Computed values

When SiH3OH* → SiH2OH* + H* on Mo(110) is calculated with r²SCAN+rVV10//rev-vdW-DF2 (remark: the same calculation in rev-vdW-DF2 missed its lab check; it probably has a faster way to split), the activation energy from the adsorbed reactant is 0.17 eV and the energy of the activated complex relative to the reactant in the gas phase is -2.76 eV.

When CHCCHCO* → CCCHCO* + H* on Ru(10-11) is calculated with r²SCAN+rVV10//rev-vdW-DF2 (remark: the same calculation in rev-vdW-DF2 missed its lab check), the activation energy from the adsorbed reactant is 1.02 eV and the energy of the activated complex relative to the reactant in the gas phase is -4.77 eV.

When the decomposition of surface-bound CCHCHCHCHC to 2 surface-bound CHCHC fragments on the Ir(111) facet is calculated with optB88-vdW//rev-vdW-DF2 (remark: the same calculation in rev-vdW-DF2 missed its lab check), the activation energy from the adsorbed reactant is 1.64 eV.

We ran r²SCAN+rVV10//rev-vdW-DF2 on SiH2* → SiH* + H* on Rh(111) (remark: the same calculation in rev-vdW-DF2 missed its lab check; a bond is so stretched that an adsorbate may be little more than its pieces; the slab's lower magnetic state isn't used; further bonds break past the saddle) and found that its activation energy from the adsorbed reactant is 0.00 eV.